[LAK on r2SCAN geometries] melt-quenched amorphous InGaZnO4 (quench rate 3 K/ps), Ga atom (neighbours O at 1.83, 1.84, 1.86 and 1.88 Å; nearest metal Zn at 2.99 Å; 3.95 Å from the defect) at an O vacancy (charge +1; the missing O was bonded to 2 Ga and 1 Zn; nearest metals Ga at 1.6 Å, Zn at 1.7 Å, Ga at 2.1 Å, Zn at 3.6 Å and Zn at 3.6 Å) (remark: not checked against measurements; a learned potential made the glass; the isotropic part lacks core polarization; this form is never the stable one in HSE06): isotropic ⁶⁹Ga hyperfine coupling = 37.2 MHz, principal ⁶⁹Ga hyperfine value (smallest in size) = 34.3 MHz, principal ⁶⁹Ga hyperfine value (middle in size) = 34.7 MHz, principal ⁶⁹Ga hyperfine value (largest in size) = 42.7 MHz